{"formula": "Ga₂AlSb₃S₉", "case": "two-dimensional crystal", "xc": "HSE06 hybrid DFT", "remark": "doubtful", "valence band maximum below the vacuum level [eV]": 6.26}
{"formula": "WTe₂", "case": "two-dimensional crystal, uniaxially strained in-plane by +0.8%, normal to a shortest lattice vector", "xc": "DFT (PBEsol)", "valence band maximum below the vacuum level [eV]": 4.77}
{"formula": "SnSe", "case": "two-dimensional crystal", "xc": "optB86b-vdW", "valence band maximum below the vacuum level [eV]": 4.38}
{"formula": "SnGeO4", "case": "sheet, +1.6% uniaxial strain along a shortest lattice vector, other dimensions held", "xc": "DFT (PBE)", "valence band maximum below the vacuum level [eV]": 8.26}
{"formula": "BaSb₂Te₄", "case": "two-dimensional crystal, lattice fixed to that of PbSb₂Te₄", "xc": "r2SCAN meta-GGA", "valence band maximum below the vacuum level [eV]": 5.35}
{"formula": "ordered W₀.₅Mo₀.₅S₁.₇₅Se₀.₂₅", "case": "two-dimensional crystal, biaxial in-plane strain ε = +2%", "xc": "HSE06 hybrid DFT", "remark": "doubtful", "valence band maximum below the vacuum level [eV]": 5.97}
{"formula": "WSSe", "case": "two-dimensional crystal", "xc": "DFT (PBEsol)", "remark": "doubtful", "valence band maximum below the vacuum level [eV]": 5.22}
{"formula": "MnI₂", "case": "two-dimensional crystal", "xc": "HSE06 hybrid DFT", "remark": "not the ground state", "valence band maximum below the vacuum level [eV]": 6.28}
{"formula": "NiClI", "case": "two-dimensional crystal", "xc": "r2SCAN meta-GGA", "remark": "doubtful", "valence band maximum below the vacuum level [eV]": 6.19}
{"formula": "PtSe₂", "case": "two-dimensional crystal", "xc": "DFT (PBEsol)", "valence band maximum below the vacuum level [eV]": 5.72}
{"formula": "SnSSe", "case": "two-dimensional crystal, uniaxial strain of -2.4% parallel to the shortest primitive vector", "xc": "HSE06@PBE", "remark": "doubtful", "valence band maximum below the vacuum level [eV]": 6.67}
{"formula": "ordered InSe₀.₅S₀.₅", "case": "two-dimensional crystal, biaxial in-plane strain ε = +1%", "xc": "HSE03", "remark": "doubtful", "valence band maximum below the vacuum level [eV]": 6.58}